Simulation summary

HgKRbSb [No. 186] by LAK (remark: doubtful: it includes the strain energy of another functional's geometry) → ΔE relative to P-6m2 -1.09 meV per atom
ZrTe (zirconium monotelluride) [No. 186] by PET-OMAD-S (machine-learned potential) → ΔE relative to P-6m2 642.6 meV per atom